Computed values

Crystal  Symmetry  System  Theory  Remark  Energy relative to the Fmmm structure [meV/atom]
YTaN2O  Ima2  -  r²SCAN  doubtful: it includes the strain energy of another functional's geometry  -42.32
LaTaN2O  Fmmm  started as C2/m  AM05  -  0.000